Computed values

Compound & Symmetry & Case & Method & Remark & Result \\
\hline
rhombohedral C2 Si1 Ti1 & R3m & - & r²SCAN & without LO-TO splitting & highest phonon wavenumber at q = 0 (without LO–TO splitting) 769 cm^-1 \\
Bi2RuFeO6 & R3 & - & PET-OMat-S (machine-learned potential) & - & Voigt–Reuss–Hill shear modulus 32.87 GPa; Young's modulus (Voigt–Reuss–Hill average) 89.22 GPa; c$_{11}$ 187.4 GPa; c$_{12}$ 127.9 GPa; c$_{13}$ 70.91 GPa; c$_{33}$ 104.4 GPa \\
orthorhombic Cu1 Ga1 Na1 S3 & Imm2 & - & GGA-PBE & - & ΔE$_{f}$ -0.29 eV per atom \\
orthorhombic Co1 Ge2 Ni1 & Pmc2$_{1}$ & -1% biaxial strain in the (100) plane & CHGNet 0.3.0 (machine-learned potential) & - & E$_{strain}$ 0.696 meV atom⁻¹; half-trace of the in-plane stress tensor (compression negative) -0.786 GPa \\